Simulation summary

Crystal & Space group & System & Functional & Result \\
\hline
aluminium antimonide & - & under biaxial strain of +2% in the (111) plane, other dimensions fixed & r²SCAN & total energy per atom referenced to zero strain 9.830 meV per atom; average of the two in-plane principal stresses (tension taken as positive) 2.543 GPa \\
cubic SrTiO3 & Pm-3m & +3.38% shear strain between [110] and [001] & rigid-ion Morse (force field) & total energy per atom referenced to zero strain 5.421 meV per atom; shear component of the stress tensor 4.259 GPa \\
K2NiF4-type calcium orthosilicate & I4/mmm, no. 139 & biaxially strained by +2% in the (100) plane & r2SCAN+D4 & total energy per atom referenced to zero strain 8.631 meV per atom; average of the two in-plane principal stresses (tension taken as positive) 6.354 GPa \\
Rb₂MgCdF₆ & Fm-3m, no. 225 & biaxially strained by +0.75% in the (001) plane & vdW-DF-C09 & total energy per atom referenced to zero strain 0.789 meV per atom; average of the two in-plane principal stresses (tension taken as positive) 1.057 GPa \\
gamma-indium(II) selenide & R3m, no. 160 & biaxially strained by -2% in the (0001) plane & rev-vdW-DF2 & total energy per atom referenced to zero strain 5.689 meV per atom; average of the two in-plane principal stresses (tension taken as positive) -1.560 GPa \\
NaCl-type baria & - & under uniaxial strain of +0.8% in the [001] direction & GGA-PBEsol & total energy per atom referenced to zero strain 0.435 meV per atom; σ (uniaxial, tension positive) 0.831 GPa \\
BaCaZnTe3 & Cmcm & +6.75% shear strain between [001] and [100] & r²SCAN & total energy per atom referenced to zero strain 9.541 meV per atom; shear component of the stress tensor 1.337 GPa \\
rhombohedral LaAlO3 & R-3c & -1.5% biaxial strain in the (0001) plane & SG4 & total energy per atom referenced to zero strain 7.177 meV per atom; average of the two in-plane principal stresses (tension taken as positive) -6.954 GPa \\
MgZnO2 & R3m & -1% biaxial strain in the (0001) plane & GGA-PBEsol & total energy per atom referenced to zero strain 2.272 meV per atom; average of the two in-plane principal stresses (tension taken as positive) -2.557 GPa \\
LuScAu₂O₆ & P2/m, no. 10 & biaxially strained by +1.5% in the (100) plane & mBEEF & total energy per atom referenced to zero strain 5.503 meV per atom; average of the two in-plane principal stresses (tension taken as positive) 4.322 GPa \\
TaPt & Cmcm, no. 63 & biaxially strained by -3% in the (010) plane & PET-OMAD-S (machine-learned potential) & total energy per atom referenced to zero strain 37.13 meV per atom; average of the two in-plane principal stresses (tension taken as positive) -12.80 GPa \\
Bi₂Se₂IBr & Pm, no. 6 & under uniaxial strain of +0.8% in the [001] direction & MACE-MPA-0+D3(BJ) (machine-learned potential) & total energy per atom referenced to zero strain 0.196 meV per atom; σ (uniaxial, tension positive) 0.244 GPa \\
CdInAsS & R3m, no. 160 & under uniaxial strain of -0.75% in the [0001] direction & r2SCAN-L & total energy per atom referenced to zero strain 0.676 meV per atom; σ (uniaxial, tension positive) -0.601 GPa \\
2H-ScCuO₂ & P6₃/mmc, no. 194 & under uniaxial strain of -2% in the [0001] direction & rigid-ion Morse (force field) & total energy per atom referenced to zero strain 7.794 meV per atom; σ (uniaxial, tension positive) -9.870 GPa \\
KRb₃Cl₄F₄ & Amm2, no. 38 & shear strain of +1.8% between the [001] and [100] directions & MACE-MPA-0 (machine-learned potential) & total energy per atom referenced to zero strain 0.035 meV per atom; shear component of the stress tensor 0.024 GPa \\
HfSnS₄ & P3m1, no. 156 & biaxially strained by +0.75% in the (0001) plane & MACE-MPA-0+D3(BJ) (machine-learned potential) & total energy per atom referenced to zero strain 1.382 meV per atom; average of the two in-plane principal stresses (tension taken as positive) 1.326 GPa \\
zinc-blende aluminium nitride & - & -1.5% axial strain along [111] at fixed cross-section & LDA & total energy per atom referenced to zero strain 3.358 meV per atom; σ (uniaxial, tension positive) -7.152 GPa \\
rock-salt MgSe & Fm-3m & -2% biaxial strain in the (001) plane & WC & total energy per atom referenced to zero strain 7.955 meV per atom; average of the two in-plane principal stresses (tension taken as positive) -3.243 GPa \\
Sc₂O₂Se & P-3m1, no. 164 & -3% axial strain along [0001] at fixed cross-section & SevenNet-l3i5 (machine-learned potential) & total energy per atom referenced to zero strain 7.858 meV per atom; σ (uniaxial, tension positive) -5.813 GPa \\
ordered Sn₀.₃₇₅Ge₀.₆₂₅ & Cm, no. 8 & biaxially strained by +2% in the (001) plane & HSE & total energy per atom referenced to zero strain 7.700 meV per atom; average of the two in-plane principal stresses (tension taken as positive) 2.208 GPa \\
WMoO6 & R3m & +1% uniaxial strain along [0001] & GGA-PBEsol & total energy per atom referenced to zero strain 0.634 meV per atom; σ (uniaxial, tension positive) 1.448 GPa \\
OsRuFe₂P₈ & C2/m, no. 12 & under uniaxial strain of +2% in the [001] direction & SevenNet-0+D3(BJ) (machine-learned potential) & total energy per atom referenced to zero strain 3.620 meV per atom; σ (uniaxial, tension positive) 4.623 GPa \\
LaZnPO & R-3m & -3% uniaxial strain along [11-20] & r2SCAN+D3(BJ) & total energy per atom referenced to zero strain 8.047 meV per atom; σ (uniaxial, tension positive) -4.724 GPa \\
ordered Mg₀.₂₅Zn₀.₇₅O & P-4m2, no. 115 & under biaxial strain of +3% in the (001) plane, other dimensions fixed & vdW-DF2 & total energy per atom referenced to zero strain 16.61 meV per atom; average of the two in-plane principal stresses (tension taken as positive) 6.641 GPa \\